| Formula | Case | Theory | Remark | Result |
|---|---|---|---|---|
| bond scission of adsorbed SiCH₃ that gives CH₃* and Si* on molybdenum (110) | - | optB88-vdW//rev-vdW-DF2 | the same calculation in rev-vdW-DF2 missed its lab check | activation barrier from the adsorbed reactant 1.23 eV |
| reaction NiO(EtCp)* → NiO* + (EtCp)* on Ni(111) | - | rev-vdW-DF2 | this method missed its lab check; the saddle has no imaginary mode on a rigid slab; close to its periodic image, so may depend on the cell's size; DFT didn't follow the whole path | activation barrier from the adsorbed reactant 0.54 eV |
| decomposition of adsorbed CH₃C(CH₂)CH₂ to adsorbed CH₃C(CH)CH₂ and adsorbed H on the nitrogen-terminated (10-11) face of ε-TaN | - | rev-vdW-DF2 | this method missed its lab check | activation barrier from the adsorbed reactant 0.83 eV |
| acac loss from adsorbed IrO(acac), giving IrO* + acac*, on Ir(211) | acac: acetylacetonate | RPBE//rev-vdW-DF2 | the barrier may be too low, as DFT didn't follow the whole path | activation barrier from the adsorbed reactant 0.34 eV |
| cleavage of chlorine from surface-bound Al(CH₃)Cl₂, with Al(CH₃)Cl and Cl both staying adsorbed, on Al₃Ta(110) terminated by aluminum | - | optB88-vdW//rev-vdW-DF2 | the same calculation in rev-vdW-DF2 missed its lab check | activation barrier from the adsorbed reactant 0.50 eV; energy of the transition state relative to the gas-phase reactant -1.49 eV |
| the reaction NH2N* → NH2* + N* on Mo/N-terminated β-Mo2N(001) | - | optB88-vdW//rev-vdW-DF2 | the same calculation in rev-vdW-DF2 missed its lab check | activation barrier from the adsorbed reactant 0.21 eV |
| the reaction CH3CCH3* → CH3CCH2* + H* on Co/Si-terminated CoSi(100) | - | optB88-vdW//rev-vdW-DF2 | the same calculation in rev-vdW-DF2 missed its lab check | activation barrier from the adsorbed reactant 0.27 eV |
| bond scission in CCN* to give CN* and C* on a δ-Ni₂Si(100) slab terminated by Ni atoms (bulk cell with b < a < c) | - | optB88-vdW//rev-vdW-DF2 | the same calculation in rev-vdW-DF2 missed its lab check | activation barrier from the adsorbed reactant 1.10 eV |
| reaction AlH2(iPr-amd)* → AlH(iPr-amd)* + H* on Al-terminated θ-CuAl2(001) | iPr-amd: N,N'-diisopropylacetamidinate | optB88-vdW//rev-vdW-DF2 | the same calculation in rev-vdW-DF2 missed its lab check | activation barrier from the adsorbed reactant 0.53 eV; energy of the transition state relative to the gas-phase reactant -1.37 eV |
| reaction Ru(chd)* → Ru* + chd* on Ru(10-11) | chd: 1,3-cyclohexadiene | optB88-vdW//rev-vdW-DF2 | the same calculation in rev-vdW-DF2 missed its lab check; DFT didn't follow the whole path | activation barrier from the adsorbed reactant 1.31 eV |
| formation of SiBr₂CH₃* and an adsorbed bromine atom from SiBr₃CH₃* on silicon-terminated C49-type TiSi₂(021) (Miller indices for a < c < b) | - | rev-vdW-DF2 | this method missed its lab check | activation barrier from the adsorbed reactant 0.45 eV; energy of the transition state relative to the gas-phase reactant 0.00 eV |
| bond scission of adsorbed CH₂CHCH₂O that gives CH₂CHCH₂* and O* on rhodium (111) | - | r2SCAN+rVV10//rev-vdW-DF2 | the same calculation in rev-vdW-DF2 missed its lab check; the slab's lower magnetic state isn't used | activation barrier from the adsorbed reactant 0.82 eV |